Computed values

P21/c monoclinic phase of ZrO2 with Cr dopants at 6.25% of cation sites and charge-neutralizing O vacancies at 1.56% of sites, relaxed lattice parameters and positions (zero stress), one Zr30Cr2O63 SQS, no configurational averaging by r²SCAN+rVV10 (remark: not checked against measurements) -> ⟨ε∞⟩ 4.89
bare Mo(110) surface, reaction Hf(NMe2)4 → Hf(NMe2)3* + NMe2* (Hf(NMe2)4 = tetrakis(dimethylamido)hafnium) at a full inhibitor layer of acetic acid (bound by AcOH → C2H3O* + O* + ½ H2; 3.9 per nm²), surface cell area 1.54 nm² by r²SCAN+rVV10 (remark: not checked against measurements) -> adsorbed-product state energy with respect to the isolated reactants -1.60 eV
4H-SiC(0001), with one OH on each top Si atom, ordered monolayer of the silanetriol C18H40O3Si (O-H* + R-Si(OH)3 → O-Si(OH)2R* + H2O, R = octadecyl), coverage 3.49 molecules nm⁻², 2 per surface cell by r²SCAN+rVV10 on rev-vdW-DF2 geometries (remark: this kind of calculation missed its lab check; on the hexagonally stacked one of this polytype's two terraces; such changes were mostly too negative; the silanes aren't cross-linked; a proton has passed between the heads, so the equation gives their average form) -> work function shift ΔΦ on coating (vacuum-level step, excluding band bending) 0.61 eV
amorphous In-Ga-Zn oxide (In:Ga:Zn = 5:1:6), Ga atom (bonded to 4 O at 1.82 to 1.88 Å), defect-free, quenched sample 4 by LAK on r²SCAN geometries (remark: such values missed their lab check; a learned potential made the glass) -> ⁷¹Ga NMR quadrupolar coupling parameter C_Q 25.5 MHz
reaction CuCl* + B* → Cu* + BCl* on Cu(111) by RPBE//rev-vdW-DF2 (remark: the saddle is only one stage's, and another may be higher; a lower minimum lies just before the saddle; DFT didn't follow the whole path; the top lies below the separated reactants or products) -> activation energy Ea (reference: reactants adsorbed separately) -0.51 eV
a single Ga adatom on bare Si(100), with buckled dimers (p(2×2)) by transition-state theory on r²SCAN+rVV10 (remark: this method missed its lab check on barriers; may depend on the cell and k-mesh) -> rate constant k_hop(25 °C) per path, easiest direction 210000 s⁻¹, rate constant k_hop(100 °C) per path, easiest direction 6.1e+06 s⁻¹, rate constant k_hop(250 °C) per path, easiest direction 2.9e+08 s⁻¹, rate constant k_hop(400 °C) per path, easiest direction 2.4e+09 s⁻¹
gas-phase dissociative ionization e⁻ + HfF2(NMe2)2 → HfF(NMe2)2 + F⁺ + 2 e⁻ by B2GP-PLYP-D3(BJ)//ωB97X-D3(BJ) (remark: not checked against measurements) -> 0 K thermochemical limit for the reaction 24.34 eV
rock salt GaN with Ca on 4.17% of the cation sites and Ti on 4.17% of the cation sites, stress-free, one quasi-random Ga44Ca2Ti2N48 cell by DFT (r2SCAN) (remark: not checked against measurements) -> unit-cell edge length a 4.252 Å
polar orthorhombic (Pca21) HfO2 with Sn on 3.12% of the cation sites, stress-free, one quasi-random Hf31SnO64 cell by r²SCAN+rVV10 -> effective CN of Sn 6.6, mean bond length around Sn 2.118 Å, effective CN of Hf 6.8, mean bond length around Hf 2.132 Å, effective CN of O 3.4, mean bond length around O 2.130 Å
tetragonal SrTiO3 [I4/mcm], vacancy of Ti, charge -3, spin 1/2, about C1 symmetry, nucleus: O with 1 Ti at 1.94 Å and 4 Sr at 2.44 to 3.05 Å, with the most spin by r²SCAN on HSE06 geometries (remark: this charge is never the stable one; some of the distortion may be the host's own; in a test radical the isotropic part was over 25% off the all-electron value) -> ¹⁷O Fermi contact term -73.1 MHz, ¹⁷O axial hyperfine parameter b with A∥ = a + 2b -101 MHz
isolated K atom on defective free-standing ML GaSe (one V_Se, upper face), adsorbed from above by r²SCAN+rVV10 (remark: this method missed its lab check) -> out-of-plane position relative to the sheet center plane 4.26 Å
gas-phase dissociation AcOnBu → CH3CH2CH2CH2OCO + CH3, parent molecule: butyl acetate by ωB97M-V//ωB97X-D3(BJ) (remark: not checked against measurements) -> BDE at 0 K 4.04 eV
orthorhombic antipolar ZrO2 (space group No. 61, Pbca) containing strontium on 6.25% of its cation sites and charge-balancing oxygen vacancies on 3.12% of its O sites, relaxed lattice parameters and positions (zero stress), one Zr30Sr2O62 SQS, no configurational averaging by r²SCAN+rVV10 (remark: not checked against measurements) -> minimum pseudocubic lattice parameter 5.070 Å, intermediate-length cell edge in the pseudocubic setting 5.161 Å, largest pseudocubic lattice parameter 5.238 Å
substitutional Mo at a top-layer Si site of Ni/Si-terminated NiSi(111), indexed with b < a < c by rev-vdW-DF2 (remark: this method missed its lab check on pure metals; run without spin, though it may be magnetic; a whole plane shifted sideways, so it may depend on the slab's size; metastable, as a structure with a displaced host atom lies lower) -> substitution energy E_sub (Mo on the Si site, elemental solid reference states) 2.33 eV, segregation energy ΔE_seg referenced to a like site 4.9 Å beneath the surface (negative values favour this site) -0.34 eV
an isolated pair of neutral Ag and Bi atoms, lowest electronic state found, classical scattering by the repulsive part of the potential, Ag striking Bi at rest, by laboratory energy by scalar-relativistic r²SCAN (remark: not checked against measurements) -> Sn at 152 eV 397 eV Å², Sn at 455 eV 791 eV Å², Sn at 1516 eV 1520 eV Å², Sn at 4548 eV 2560 eV Å²
perovskite superlattice with SrTiO3 and BaZrO3 layered parallel to the (110) plane, 3 and 1 cation planes in turn, stress-free, space group Pmc21, pseudocubic axes a ≤ b by r²SCAN+rVV10 (remark: not checked against measurements; the cell is polar, so this may be a frozen ferroelectric's response; omits the quantum motion that keeps real SrTiO3 non-polar) -> ionic polarization P_ion (nominal charges) 19.5 μC cm⁻²